Calculated properties

The (11-20) surface of CaYSeS (space group R3m) (7.9 Å film) was studied in DFT (PBEsol), where its WF equals 2.65 eV.
A neutral W vacancy (site 2 of 3) in Ta2W3S9Se (space group R3m) (45-atom cell, from the pure elements) was studied in r2SCAN+rVV10, where its formation energy equals 5.67 eV.
Substitutional gold on the cadmium site (site 1 of 2) in tetragonal BeCd$_{3}$Te$_{4}$ (space group #121) (1 in every 15 substituted) was studied in DFT (r2SCAN) (remark: doubtful: the moment doesn't fit the electron count, so bands are partly filled on this k-mesh), where its total spin moment per cell equals 0.751 Bohr magnetons and its maximum local spin moment equals 0.136 Bohr magnetons.
Within r2SCAN+SOC, the (10-10) face of hexagonal Y$_{3}$CuAl$_{3}$Si$_{2}$ (space group #189) (5.9 Å thick) is found to have a γ$_{surf}$ of 1.27 J/m².